DFT results

Compound & Symmetry & Case & Functional & Remark & Result \\
\hline
tetragonal RhCo intermetallic & I4₁/amd, tetragonal & (001) face, 12.9 Å film & HSE12s & doubtful & work function 4.15 eV \\
tetragonal calcium manganese iridium germanide CaMnIrGe₂ & I4̄m2, tetragonal & - & r²SCAN & - & cell parameter a 4.041 Å; c 10.88 Å; density ρ 8.084 g cm⁻³; nearest-neighbor distance averaged over all atoms 2.607 Å; min. internuclear distance 2.476 Å \\
tetragonal FeCo₂PdNi₄ intermetallic & P4̄m2, tetragonal & neutral Ni on the Fe site (Ni(Fe)), 32-atom cell & r²SCAN & - & density of electronic states g(E) within roughly 0.4 eV on either side of the Fermi level 0.858 states/eV per atom; spin polarization around the Fermi energy -67.96 %; net spin magnetisation per cell 37.82 Bohr magnetons; largest single-site spin moment (m_max) 3.065 Bohr magnetons \\
tetragonal Ag₈Al intermetallic & I4/mmm, tetragonal & (001) face, 8.1 Å film & r²SCAN & - & γ_surf 1.07 J m-2 \\
trigonal HfTa₃Mn₈ intermetallic & P3m1, trigonal & - & PBEsol+DMFT & - & largest long-lived d-shell local moment in the paramagnetic state 1.022 Bohr magnetons; maximum equal-time d-shell moment 2.302 Bohr magnetons \\
orthorhombic LaYTe₂O₂ & Aea2, orthorhombic & - & SCAN+rVV10 & doubtful: it includes the strain energy of another functional's geometry & formation energy -2.60 eV/atom \\
chalcopyrite copper aluminium diselenide & I4̄2d, tetragonal & - & WC & doubtful: it includes the strain energy of another functional's geometry & formation energy -0.61 eV/atom \\
CsCaSbBr6 & P312 & (11-20) surface, 3.7 Å film & r²SCAN & - & electron affinity χ 4.05 eV \\
trigonal cesium strontium manganese bromide Cs₂SrMnBr₆ & P3̄m1, trigonal & neutral Li in an interstitial position (Liᵢ), 30-atom cell, from the pure elements & r²SCAN & - & E_f 0.49 eV \\
tetragonal ordered ZnSe₀.₇₅Te₀.₂₅ & I4̄2m, tetragonal & - & PBEsol+D3(BJ)+U & - & calculated electronic band gap 1.51 eV \\
La3InSn3 & P-1 & neutral La vacancy (8-fold site), 28-atom cell & BEEF-vdW & - & density of electronic states g(E) within roughly 0.4 eV on either side of the Fermi level 0.727 states/eV per atom \\
hexagonal Co₆BGe₂ & P6̄2m, hexagonal & - & AM05 & - & density of electronic states g(E) within roughly 0.4 eV on either side of the Fermi level 1.238 states/eV per atom; spin polarization around the Fermi energy -55.47 %; largest single-site spin moment (m_max) 1.038 Bohr magnetons \\
HfZr4Nb2N7 & Cm & neutral Zr vacancy (site 4 of 4), 42-atom cell, from the pure elements & r2SCAN+SOC & doubtful: it includes the strain energy of another functional's geometry & E_f 2.47 eV \\
BeCd3Se4 & P-43m & Ga substituting for Cd, 1 in 12 & PBEsol+D3(BJ) & - & calculated largest gap near E_F 0.878 eV; calculated electronic gap between occupied and empty levels 0.000 eV \\
tetragonal HfZrAuAg intermetallic & P4mm, tetragonal & (110) face, 12.2 Å film & HSEsol & - & density of electronic states g(E) within roughly 0.2 eV on either side of the Fermi level 0.477 states/eV per atom \\
orthorhombic SnGe₈Si₃ & Pmm2, orthorhombic & neutral Si vacancy (V(Si)) (site 2 of 3), 24-atom cell, from the pure elements & PET-MAD-S 1.6 (machine-learned potential) & - & E_f 3.13 eV \\
monoclinic hafnium zirconium titanium selenide Hf₂Zr₂TiSe₁₀ & Cm, monoclinic & two-dimensional crystal, 2 layers & HSE06+D3 & - & cleavage energy 0.26 J m-2 \\
monoclinic potassium scandium titanium oxide KScTi₂O₆ & C2/c, monoclinic & - & MACE-MPA-0 (machine-learned potential) & without LO-TO splitting & maximum zone-center phonon frequency (no LO-TO splitting) 851 cm^-1 \\
orthorhombic BaSr₃RhAu intermetallic & Pmm2, orthorhombic & - & r²SCAN & - & atomic volume 35.7 A^3/atom \\
orthorhombic BaHOBr & Pnma, orthorhombic & (010) face, 4.3 Å film & r²SCAN & - & γ_surf 0.32 J m-2 \\
orthorhombic ordered Mg₀.₇₅Zn₀.₂₅O & Imm2, orthorhombic & neutral Cu in an interstitial position (Cuᵢ), 32-atom cell, from the pure elements & TPSS & doubtful: it includes the strain energy of another functional's geometry & E_f 5.22 eV \\
tetragonal Mg₂WRh₃ intermetallic & P4/mmm, tetragonal & neutral Mg vacancy (V(Mg)), 24-atom cell & optPBE-vdW & - & density of electronic states g(E) within roughly 0.4 eV on either side of the Fermi level 0.715 states/eV per atom \\
Nb3N2 & R-3c & (0001) surface, 10.3 Å film & HSE & - & density of electronic states g(E) within roughly 0.2 eV on either side of the Fermi level 0.506 states/eV per atom \\
ZrNb5C5 & P-1 & Hf substituting for Nb (site 2 of 3), 1 in 15 & r²SCAN & - & density of electronic states g(E) within roughly 0.4 eV on either side of the Fermi level 0.353 states/eV per atom \\